Simulation summary

BLYP gives RbFeO6I (space group P312, trigonal) (under an applied pressure of 10 GPa) a magnetic moment of 0.22 μB/atom. PBEsol+D3 predicts that CaOF (space group C2/m, monoclinic) has an electron effective mass of 1.32 m_e. DFT (r2SCAN) gives quaternary Heusler MnFeCoGa (space group F-43m, cubic) (biaxially strained by +0.75% in the (001) plane) a density of states within about 0.2 eV of the Fermi level of 0.802 states/eV per atom, a mean Fermi velocity of 2.967 10⁵ m/s, a spin polarisation near the Fermi level of -48.46 %, a largest spin moment on one atom of 3.173 μB, an energy relative to the unstrained cell of -11.70 meV/atom and a mean in-plane stress, positive in tension of -6.805 GPa. DFT (PBEsol) gives Cs2SO3 (space group P-3m1) a transverse speed of sound in a polycrystal of 1.371 km/s and an elastic Debye temperature of 161.4 K. r2SCAN+rVV10+SOC gives MgIr2Al2 (space group Pmmn) a volume of 15.9 Å³/atom. hybrid DFT (HSE06) gives SrAg6Si2 (space group P4/mmm, tetragonal) (remark: doubtful) a shear modulus (Hill average) of 35.23 GPa, an elastic constant C33 of 117.6 GPa, a Poisson's ratio (Hill average) of 0.306, a longitudinal speed of sound in a polycrystal of 4.076 km/s, a transverse speed of sound in a polycrystal of 2.156 km/s and an elastic Debye temperature of 267.7 K. DFT (PBEsol) gives ordered Sr0.5Ca0.5ZrO3 (space group I-42m, tetragonal) (remark: doubtful: two programs disagree under PBEsol) a formation energy of -3.38 eV/atom. PET-OMat-S (machine-learned potential) gives Na3Ca3Sb2Bi (space group P-62m, hexagonal) a formation energy of -0.73 eV/atom. PET-OMat-S (machine-learned potential) gives Cd4PbTe5 (space group R-3m, rhombohedral) a volume of 30.1 Å³/atom. hybrid DFT (HSE06) predicts that monoclinic magnesium tungstate (-1% strain applied along the [010] axis) has a longest distance from W to its first shell of neighbours of 2.119 Å and a mean transverse strain of 0.289 %. DFT (PBEsol) gives NbNi7 (space group Fm-3m) a density of 9.352 g/cm³, a mean distance to the nearest neighbour of 2.510 Å, a lattice constant a of 7.099 Å and a mean distance from the Nb site to its 12 nearest neighbours of 2.510 Å. r2SCAN+D3(BJ) gives TaW3Se8 (space group Pmm2, orthorhombic) a density of states within about 0.4 eV of the Fermi level of 0.257 states/eV per atom.